First-principles data

Task: estimate the r²SCAN result for the (11-20) surface of Y2SiSe in R-3m (8.1 Å film).
Answer: computed band gap 0.00 eV

Q: What does LDA give for the (0001) surface of Ba2Ca7 in P-31m (9.7 Å film)?
A: The computed band gap is 0.00 eV.

Q: What does r²SCAN give for ordered Ta0.75Nb0.25P2 in P1?
A: The computed band gap is 0.00 eV.

Q: What does HSE12s give for the (11-20) surface of Cl6CrRbV in P312 (9.3 Å thin film) (remark: doubtful: the result may owe much to the strain of another method's geometry)?
A: The computed band gap is 0.59 eV.

Task: estimate the HSE06+D3(BJ) result for a 2D form of HfS6VZr in Cm (layer number N = 1).
Answer: computed band gap 0.97 eV

Task: estimate the HISS result for the (010) surface of AlBInSb3 in Imm2 (6.2 Å thin film).
Answer: computed band gap 0.00 eV

Q: What does HSE03 give for the (101) surface of Ta5Rh4Pd in P4/mmm (5.6 Å film)?
A: The computed band gap is 0.00 eV.

Q: What does HSE give for Ba4GaGe7 in P-6m2?
A: The computed band gap is 0.00 eV.

Task: estimate the vdW-DF3-opt2 result for CsTlTeSe2 in C2/m.
Answer: computed band gap 0.00 eV

Task: estimate the HSE result for the (100) surface of AlAs2B2P in Imm2 (5.3 Å thin film).
Answer: computed band gap 0.19 eV

Q: What does PBEsol+SOC give for the (100) surface of PuCu2Si2 in I4/mmm (3.9 Å film) (remark: not the ground state)?
A: The computed band gap is 0.00 eV.

Task: estimate the HISS result for NTi2 in P-31m.
Answer: computed band gap 0.00 eV

Q: What does HSE give for the (001) surface of HfScZr2 in Pnma (19.2 Å thin film)?
A: The computed band gap is 0.00 eV.

Q: What does HSE12s give for a (110)-cut slab of NbTi (about 10 Å thick, with aluminum in place of the outermost niobium)?
A: The computed band gap is 0.00 eV.

Task: estimate the HSE result for the (001) surface of Ge5Si in P21 (H-terminated 11.8 Å slab).
Answer: computed band gap 1.59 eV

Q: What does LDA give for InMnNb2 in P4/mmm?
A: The computed band gap is 0.00 eV.

Q: What does vdW-DF-cx give for the (100) surface of CaGaGePd2 in P4/nmm (8.3 Å thin film)?
A: The computed band gap is 0.00 eV.

Q: What does HSE03 give for the (11-20) surface of CrNaSe2 in R3m (5.6 Å thin film)?
A: The computed band gap is 0.00 eV.

Task: estimate the HISS result for the (010) surface of AlGePSr2 in P21/m (16.9 Å thin film).
Answer: computed band gap 0.93 eV

Q: What does LAK give for the (11-20) surface of CrFrSe2 in R-3m (7.7 Å thin film)?
A: The computed band gap is 0.57 eV.

Task: estimate the GGA-PBEsol result for the (010) surface of AlB2GaP4 in Cm (3.5 Å thin film).
Answer: computed band gap 1.46 eV

Q: What does PBEsol+DMFT give for As2BaNiV in I-4m2?
A: The computed band gap is 0.00 eV.

Task: estimate the HSE06+D3(BJ) result for HfS6SnTi in Cm.
Answer: computed band gap 1.29 eV

Q: What does r2SCAN+rVV10 give for the (001) surface of Au6Ag5Cu in Immm (18.2 Å film)?
A: The computed band gap is 0.00 eV.

Task: estimate the optB88-vdW result for a (010)-cut slab of GeMoPt2Si2 (roughly 9 angstroms thick, using the ordered phase's crystallographic axes, outermost silicon atoms replaced by nickel).
Answer: computed band gap 0.00 eV

Q: What does GGA-PBEsol give for the (010) surface of Pt2B in Fddd (4.3 Å film)?
A: The computed band gap is 0.00 eV.

Task: estimate the BLYP result for Cs2PtTe2 in C2/m.
Answer: computed band gap 0.76 eV

Q: What does PBEsol+SOC give for TaRuFeAl in F-43m (remark: doubtful: the gap is so narrow that the bands may be crossed or inverted)?
A: The computed band gap is 0.11 eV.

Task: estimate the sX-LDA result for Rb3Se3TaTe in Cmc21.
Answer: computed band gap 2.24 eV

Task: estimate the HSE result for the (010) surface of Ca5MgS6 in C2/m (5.9 Å thin film).
Answer: computed band gap 2.47 eV

Task: estimate the HSE result for Pb2S2SeSn2Te in Amm2.
Answer: computed band gap 0.43 eV

Q: What does HSE give for the (010) surface of SSe5Sn6 in C2/m (12.6 Å thin film)?
A: The computed band gap is 1.09 eV.